formula	space group	method	remark	total energy minus that of the P-6m2 configuration in which 38% of pairs are unlike [meV per atom]
K3Cl2Br	P3m1	PBEsol	doubtful: it includes the strain energy of another functional's geometry	-1.550